DFT results

crystal & symmetry & system & theory & remark & result \\
\hline
tetragonal La$_2$ReO$_5$ & I4/m, no. 87 & conduction electrons & HSE06+SOC & - & peak relaxation-time-normalized power factor at 300 K 8.7 ×10¹⁰ W/(m K² s); peak relaxation-time-normalized power factor at 600 K 15 ×10¹⁰ W/(m K² s); peak relaxation-time-normalized power factor at 900 K 25 ×10¹⁰ W/(m K² s) \\
monoclinic Ba$_2$SrIn$_2$As$_4$ & C2/m, no. 12 & free holes & HSE06+SOC & - & maximum S²σ/τ at 300 K for abs(S) ≥ 100 μV/K 6.7 ×10¹⁰ W/(m K² s) \\
orthorhombic Ga$_2$Te$_5$ (digallium pentatelluride) & Cmc2$_1$, no. 36 & - & r²SCAN+rVV10 & - & average on-site IFC (Ga) 121 N/m; average on-site IFC (Te) 90 N/m \\
tetragonal La$_3$Ir$_2$B$_2$N$_3$ & I4/mmm, no. 139 & - & PBEsol+SOC & - & intraband plasma frequency Ω$_p$ 2.8 eV; root mean square electron velocity on the Fermi surface 0.43 ×10⁶ m/s; density of states at the Fermi level for both spins 0.24 per eV per atom; electron-phonon coupling strength 0.36; electron-phonon coupling parameter for transport 0.34; λ$_{tr}$-weighted median phonon energy 22 meV \\
orthorhombic ordered Hg$_{0.5}$Cd$_{0.5}$Te & Pmn2$_1$, no. 31 & - & r²SCAN+rVV10 & - & average on-site IFC (Hg) 62 N/m; average on-site IFC (Cd) 76 N/m; average on-site IFC (Te) 103 N/m \\
tetragonal Hg$_2$Cd$_2$ZnSe$_5$ & I$\bar{4}$m2, no. 119 & free holes & r²SCAN+SOC & The undoped crystal's own electrons and holes change the coefficient by 10 μV/K or more up to 10¹⁹ per cm³ at 600 K and up to 10²⁰ at 900 K, and the second set's often at heavier doping and lower temperature too. Those values, of which some even have their sign reversed, hang on the gap, and on giving electrons and holes the same relaxation time. r2SCAN usually makes a gap too narrow. HSE06 gives these bands a gap of 0.68 eV & thermopower at 900 K for a doping level of 1e+18 cm⁻³ -128 μV/K; thermopower at 900 K for a doping level of 1e+19 cm⁻³ 63 μV/K; thermopower at 900 K for a doping level of 1e+20 cm⁻³ 265 μV/K; thermopower at 900 K for a doping level of 1e+21 cm⁻³ 118 μV/K \\
ZrPN3 & C2/c & - & r2SCAN meta-GGA & - & mean vibrational wavenumber of the Zr sublattice 205 cm^-1; mean vibrational wavenumber of the P sublattice 553 cm^-1; mean vibrational wavenumber of the N sublattice 601 cm^-1 \\
L12 TiAl3 & Pm-3m & - & r2SCAN meta-GGA & - & Ti RMS displacement per axis at 298 K 0.067 Å; Al RMS displacement per axis at 298 K 0.073 Å \\
LaTi3O7 & P21/m & - & r²SCAN+U & - & Ti–O nearest-neighbor distance 1.85 Å; La–O nearest-neighbor distance 2.47 Å \\
rhombohedral ScIn$_2$VO$_6$ & R3, no. 146 & 600 K & r²SCAN+U & - & Λ$_{median}$ of heat-carrying phonons 17 nm; median phonon group velocity (heat-carrying modes) 3.3 km/s; median relaxation time τ of the heat carriers 4.4 ps \\
hexagonal Cu$_6$GeMoS$_8$ & P6$_3$mc, no. 186 & - & r2SCAN meta-GGA & - & rms displacement of S along c at 298 K 0.092 Å; rms thermal displacement of S atoms normal to the c axis at 298 K 0.095 Å \\
rhombohedral NaTbS$_2$ & R$\bar{3}$m, no. 166 & free holes & r²SCAN+SOC & - & thermopower at 300 K for a doping level of 1e+18 cm⁻³ 542 μV/K; thermopower at 300 K for a doping level of 1e+19 cm⁻³ 350 μV/K; thermopower at 300 K for a doping level of 1e+20 cm⁻³ 196 μV/K; thermopower at 300 K for a doping level of 1e+21 cm⁻³ 92 μV/K \\
rhombohedral Ba$_3$Sc$_4$O$_9$ & R$\bar{3}$, no. 148 & 300 K & r2SCAN meta-GGA & - & a-axis κ$_{ph}$ within one 100 nm crystallite 2.4 W/mK; κ$_L$ along b in a single 100 nm grain 2.4 W/mK; phonon thermal conductivity in the c direction inside one 100 nm grain 2.1 W/mK \\
BaSrAuSb & F-43m & - & r²SCAN+SOC & The undoped crystal's own electrons and holes change the coefficient by 10 μV/K or more up to 10¹⁹ per cm³ at 900 K, and the second set's often at heavier doping and lower temperature too. Those values hang on the gap, and on giving electrons and holes the same relaxation time. r2SCAN usually makes a gap too narrow. HSE06 gives these bands a gap of 0.85 eV & intrinsic charge-carrier density (n$_i$, 600 K) 4.8e+16 per cm³; intrinsic charge-carrier density (n$_i$, 900 K) 1.4e+18 per cm³ \\
BiScO4 & Cmmm & - & r2SCAN meta-GGA & - & square root of the a-axis mean-square displacement of Bi at 298 K 0.056 Å; rms vibrational amplitude of Bi in the b direction at 298 K 0.071 Å; rms displacement of Bi along c at 298 K 0.050 Å; square root of the a-axis mean-square displacement of Sc at 298 K 0.071 Å; rms vibrational amplitude of Sc in the b direction at 298 K 0.070 Å; rms displacement of Sc along c at 298 K 0.062 Å \\
orthorhombic Cu$_2$SiTe$_2$Se & Cmc2$_1$, no. 36 & - & HSE06+SOC & - & intrinsic a-axis thermopower at 600 K -319 μV/K; intrinsic a-axis thermopower at 900 K -206 μV/K; Seebeck coefficient along b at zero doping and T = 600 K -148 μV/K; Seebeck coefficient along b at zero doping and T = 900 K -78 μV/K; Seebeck coefficient along c at zero doping and T = 600 K -215 μV/K; Seebeck coefficient along c at zero doping and T = 900 K -126 μV/K \\